{"formula": "KCo2Zn9", "sg": "P6/mmm", "case": "at 3 GPa", "xc": "AM05", "remark": "doubtful: the cell's symmetry or starting geometry may have kept it from a lower structure", "mean atomic volume [Å^3/atom]": 15.6}
{"formula": "PSe", "sg": "P-3m1", "case": "+2.25% uniaxial strain along [11-20]", "xc": "PET-OMat-S+D3(BJ) (machine-learned potential)", "elastic strain energy [meV per atom]": 1.682, "σ (uniaxial, tension positive) [GPa]": 1.247}
{"formula": "C₄CrMoW₂", "sg": "Pmm2", "case": "ordered Pmm2 structure with 67% unlike-atom pairs", "xc": "PET-OMat-S (machine-learned potential)", "energy relative to the Pmm2 ordering with 44% unlike pairs [meV per atom]": -2.840}
{"formula": "NbNiSi", "sg": "F-43m", "case": "biaxially strained by -2.25% in the (111) plane", "xc": "SevenNet-0 (machine-learned potential)", "mean atomic volume [Å^3/atom]": 15.0}